Calculated properties

K4Zn7Sn6Sb10 (R3c), (11-20) surface by r²SCAN → ionization energy 4.04 eV
C3Ca2MgP2 (P-3m1) by r²SCAN → B0 72 GPa